Simulation summary

PBEsol run on hexagonal AlB2 (P6/mmm), wavelength: 250, thickness: 10 finished: redness a* = 3, yellowness b* = 7, chroma C* = 8, share of sunlight that a flat surface absorbs = 25 %, transmittance of daylight through a film 10 nm thick = 56 %, width of the hyperbolic range of photon energy = 0.15 eV
r²SCAN run on K2SnBi (Pbcm), wavelength: 633, thickness: 10 finished: redness a* = -2, yellowness b* = -2, chroma C* = 3, share of sunlight that a flat surface absorbs = 60 %, transmittance of daylight through a film 10 nm thick = 33 %, width of the hyperbolic range of photon energy = 0.89 eV